Computed values

We ran ωB97M-V//r²SCAN+rVV10 with a CCSD(T) cluster correction on the etch step (*O)2SiF2 + HF(g) + HF(g) → (*O)SiF3 + *OH + HF(g) (HF breaking the Si-O back bond, with a second HF as the proton's relay) on α-quartz SiO2(0001) with 9.7 geminal silanols per nm² (1.44 nm² cell) (remark: not checked against measurements) and found that its E_ads of both molecules together before reaction (negative if bound) is -1.00 eV, its reaction energy at infinite separation of both reactants and products is 0.01 eV and its E(adsorbed products) − E(separated reactants) is -0.33 eV.
We ran HSE06-D3(BJ)//r²SCAN+rVV10 on the etch step (*Si)SiF3 + HF(g) + HF(g) → *SiH + HF(g) + SiF4(g) (HF breaking the last Si-Si back bond, with a second HF as the proton's relay; once the site has reacted with 2 HF) on H-terminated Si(111) with one H per top-layer Si atom (surface area of 1.15 nm² per cell) (remark: not checked against measurements) and found that its E_ads of both molecules together before reaction (negative if bound) is -0.60 eV, its reaction energy at infinite separation of both reactants and products is -1.55 eV, its E(adsorbed products) − E(separated reactants) is -2.04 eV and its E_des,total (both gaseous products) is 0.49 eV.
When the etch step (*N)2SiF2 + HF(g) + NH3(g) → (*N)SiF3 + *NH + NH3(g) (HF breaking the Si-N back bond, with NH3 as the proton's relay; once the site has reacted with 1 HF) on NH2/NH-terminated β-Si3N4(10-10) (4.5 and 4.5 nm⁻², respectively) (surface area of 1.32 nm² per cell) is calculated with rev-vdW-DF2//r²SCAN+rVV10 (remark: not checked against measurements), the E_ads of both molecules together before reaction (negative if bound) is -1.41 eV, the reaction energy at infinite separation of both reactants and products is -0.96 eV, the E(adsorbed products) − E(separated reactants) is -1.33 eV and the desorption energy of the gaseous reaction product is 0.37 eV.
We ran HSE06-D3(BJ)//r²SCAN+rVV10 on the etch step (*C)3Si(OH) + HF(g) + HF(g) → (*C)2SiF(OH) + *CH + HF(g) (HF breaking the Si-C back bond, with a second HF as the proton's relay) on OH-terminated 4H-SiC(0001) (one OH per surface Si atom) (simulation cell of 0.98 nm²) (remark: not checked against measurements; on the hexagonally stacked one of this polytype's two terraces) and found that its energy of co-adsorption of both molecules prior to reaction (exothermic negative) is -0.96 eV, its energy of reaction for infinitely separated reactants and products is 1.64 eV, its reaction energy from separated reactants to separated products at the most favorable site found is 1.54 eV, its final-state energy relative to the separated reactants (products still adsorbed) is 1.25 eV and its energy required to desorb the volatile reaction product is 0.39 eV.